Ac1 Rb1 S1 Se1 [R3m]; r²SCAN+rVV10 shifted to the HSE06 gap; long-wavelength refractive index: 2.11; electronic dielectric constant: 4.43; refractive index at 589 nm: 2.20; Δn(λ → ∞): 0.073; birefringence at 589 nm: 0.095; Abbe number Vd: 15
Cr1 Cs1 H4 [C2/m]; r²SCAN shifted to the HSE06 gap; long-wavelength refractive index: 1.91; electronic dielectric constant: 3.66; refractive index at 589 nm: 2.03; Δn(λ → ∞): 0.332; birefringence at 589 nm: 0.471; Abbe number Vd: 6.4
C11H8Cl4N3ORe [P-1]; r²SCAN+rVV10 shifted to the HSE06 gap; long-wavelength refractive index: 2.08; electronic dielectric constant: 4.31; refractive index at 589 nm: 2.55; Δn(λ → ∞): 0.519; birefringence at 589 nm: 1.019; photon energy hν at the 1 per micron onset of direct absorption: 2.03 eV
Cs2 F12 Ni3 Pd1 [R-3m]; r²SCAN+U shifted to the HSE06 gap; long-wavelength refractive index: 1.75; electronic dielectric constant: 3.07; refractive index at 589 nm: 1.95; Δn(λ → ∞): 0.095; birefringence at 589 nm: 0.074; photon energy hν at the 1 per micron onset of direct absorption: 1.87 eV
H1 O1 V1 [F-43m]; r²SCAN shifted to the HSE06 gap; long-wavelength refractive index: 2.62; electronic dielectric constant: 6.89; refractive index at 589 nm: 2.77; Abbe number Vd: 14; photon energy hν at the 1 per micron onset of direct absorption: 3.79 eV; theoretical E_onset − Eg: 0.54 eV
Br6 Pa1 Tl1 [C2/m]; r²SCAN+rVV10 shifted to the HSE06 gap; long-wavelength refractive index: 1.98; electronic dielectric constant: 3.92; refractive index at 589 nm: 2.06; Δn(λ → ∞): 0.078; birefringence at 589 nm: 0.094; Abbe number Vd: 16
Ac2 Bi1 K3 Se6 [C2/m]; r²SCAN+rVV10 shifted to the HSE06 gap; long-wavelength refractive index: 2.40; electronic dielectric constant: 5.76; refractive index at 589 nm: 2.59; Δn(λ → ∞): 0.140; birefringence at 589 nm: 0.190; Abbe number Vd: 9.4
Al1 Cs1 F6 Hg1 [Imma]; r²SCAN shifted to the HSE06 gap; long-wavelength refractive index: 1.52; electronic dielectric constant: 2.32; refractive index at 589 nm: 1.54; Δn(λ → ∞): 0.019; birefringence at 589 nm: 0.022; Abbe number Vd: 60
C14H16N2O4 [Pc]; r²SCAN+rVV10 shifted to the HSE06 gap; long-wavelength refractive index: 1.69; electronic dielectric constant: 2.87; refractive index at 589 nm: 1.73; Δn(λ → ∞): 0.284; birefringence at 589 nm: 0.312; Abbe number Vd: 30
AgGa5Se8 [C2]; r²SCAN shifted to the HSE06 gap; long-wavelength refractive index: 2.65; electronic dielectric constant: 7.04; refractive index at 589 nm: 2.91; Δn(λ → ∞): 0.028; birefringence at 589 nm: 0.074; photon energy hν at the 1 per micron onset of direct absorption: 1.80 eV
RbSnCl2F [P21/m]; r²SCAN+rVV10 shifted to the HSE06 gap; long-wavelength refractive index: 1.91; electronic dielectric constant: 3.64; refractive index at 589 nm: 1.97; Δn(λ → ∞): 0.210; birefringence at 589 nm: 0.247; Abbe number Vd: 19
Ge1 O6 Os1 Sr1 [C2]; r²SCAN shifted to the HSE06 gap; long-wavelength refractive index: 2.23; electronic dielectric constant: 4.97; refractive index at 589 nm: 2.36; Δn(λ → ∞): 0.302; birefringence at 589 nm: 0.492; photon energy hν at the 1 per micron onset of direct absorption: 1.85 eV
Ca3 O12 Si3 V2 [P-1]; r²SCAN+U shifted to the HSE06 gap; long-wavelength refractive index: 1.80; electronic dielectric constant: 3.25; refractive index at 589 nm: 1.83; Abbe number Vd: 38; photon energy hν at the 1 per micron onset of direct absorption: 3.21 eV; theoretical E_onset − Eg: 0.20 eV
Al4 Mn1 Se8 Zn1 [C2]; r²SCAN shifted to the HSE06 gap; long-wavelength refractive index: 2.34; electronic dielectric constant: 5.47; refractive index at 589 nm: 2.45; Δn(λ → ∞): 0.006; birefringence at 589 nm: 0.006; Abbe number Vd: 16
K2EuBe2F8 [R-3m]; r²SCAN shifted to the HSE06 gap; long-wavelength refractive index: 1.44; electronic dielectric constant: 2.07; refractive index at 589 nm: 1.45; Δn(λ → ∞): 0.005; birefringence at 589 nm: 0.004; Abbe number Vd: 69
tritin tetraoxide (Sn3O4) [P42/mbc]; r²SCAN shifted to the HSE06 gap; long-wavelength refractive index: 2.23; electronic dielectric constant: 4.96; refractive index at 589 nm: 2.40; Δn(λ → ∞): 0.048; birefringence at 589 nm: 0.034; photon energy hν at the 1 per micron onset of direct absorption: 2.46 eV